We ran r²SCAN+rVV10 on the reaction CH3Cl(g) → CH3* + Cl* (dissociative adsorption) at two neighbouring top atoms (bare Si and bare Si) on otherwise H-covered 4H-SiC(0001) (0.98 nm² cell) and found that its R(C-Si) in the transition-state geometry, new bond is 3.88 Å, its R(Cl-Si) in the transition-state geometry, new bond is 2.33 Å, its TS bond length of the C–Cl bond that is cleaved is 1.95 Å and its lower bound on the imaginary frequency of the transition state is 464 1/cm.

We ran CCSD(T)//ωB97X-D3(BJ) on the gas-phase dissociative ionization e⁻ + PH(OH) → P(OH)⁺ + H + 2 e⁻ (remark: not checked against measurements) and found that its thermochemical threshold Eth(0 K) is 11.54 eV.